HSE06 run on HgCu8Ba7Si16O48 [P1] finished: atomic volume = 13.8 A^3/atom
r2SCAN+rVV10 run on aluminium telluride [P61], (21-30)-oriented surface (remark: perhaps lowered by a distortion) finished: surface energy per unit area = 0.51 J m⁻²